scalar-relativistic PBE0 predicts that a neutral B atom interacting with a neutral Nb atom in vacuum (lowest electronic state found, relative to the separate atoms) (remark: not checked against measurements) has an interatomic potential energy U(r) at r = 1.5 Å of -0.471 eV and an interatomic potential energy U(r) at r = 1.6 Å of -1.575 eV.
HSE06 gives polar orthorhombic (Pca21) ZrO2 with N on 1.56% of the anion sites and F on 1.56% of the anion sites (stress-free, Zr32O62NF cell) (remark: not checked against measurements) a calculated bandgap (counting any defect levels) of 5.2 eV.
PBEsol ΔSCF on r²SCAN+rVV10 geometries gives a surface Si atom (bonded to 3 O, and to F of the adsorbate; 2.3 Å below the adsorbate-free surface's top heavy atom) beside reacted F2 (split into CH3F (with CH3 from the slab, with no bond to the surface) and F (on Si)) on α-cristobalite SiO2(101) with 4.9 Si-CH3 per nm² (coverage 0.61 per nm²) (remark: its lab check passed, but had no case like this; other products may be lower) a Si 2p3/2 BE (vs. E_vac of the adsorbate-free surface, one-point calibration to experiment) of 107.90 eV and a binding energy offset of the silicon 2p3/2 photoemission peak from the substrate's own peak of 0.68 eV.
rev-vdW-DF2 gives CH3CH(CH2)CH3 on Al-terminated θ-CuAl2(001) a total net Bader charge summed over the adsorbate atoms of -0.73 e, a change in work function due to adsorption of one adsorbate per 1.46 nm² of 0.02 eV and an upper end of the adsorbate's harmonic vibrational spectrum of 2998 1/cm.
r²SCAN+rVV10 gives the reaction PH3(g) → PH2* + H* (dissociative adsorption) at two neighbouring rebonded atoms at a step's foot (bare Si and bare Si) on clean Si(001)-2×1 with rebonded SB steps (4.73 nm² cell) (remark: not checked against measurements; other bonds change too; the steps were kept buckled, though a level form with spins is lower in some methods) a precursor-state adsorption energy before reaction (negative = bound) of -1.35 eV.
r²SCAN+rVV10//rev-vdW-DF2 predicts that H adatom layer on CoSi(100) terminated by both Co and Si atoms (1.17 nm² cell) (remark: not checked against measurements; the slab's lower magnetic state isn't used) has an average formation energy per adsorbate with respect to H2 gas, 20.5 adsorbates/nm² of -0.22 eV.
transition-state theory on ωB97M-V//r²SCAN+rVV10 predicts that the reaction HfCp2Cl2 → HfC10H10Cl* + Cl* (HfCp2Cl2 = dichlorobis(cyclopentadienyl)hafnium) on amorphous HfO2 with 6.7 OH per nm² (1.19 nm² cell, gas at 10 Pa) (remark: r2SCAN+rVV10 missed its lab check on sticking probabilities; one patch of a glass that a learned potential made; the saddle covers only part of the step; with estimated vibrations) has a log10 of the rate constant from the adsorbed state in s⁻¹ at 250 °C of -0.2.
r²SCAN+rVV10 gives GeH4 on fluorinated monoclinic ZrO2(-111) with 18.0 F/nm² (coverage 0.75 per nm², intact) (remark: the surface is metastable, as it has a lower form) a surface deformation energy of 0.09 eV, an adsorbate preparation energy of 0.03 eV, an E_int between the deformed adsorbate and surface of -0.43 eV, a non-local van der Waals contribution to the adsorption energy of -0.20 eV, an adsorption-induced change in zero-point energy of 0.05 eV and a highest normal-mode wavenumber of the adsorbate in the harmonic approximation of 2206 1/cm.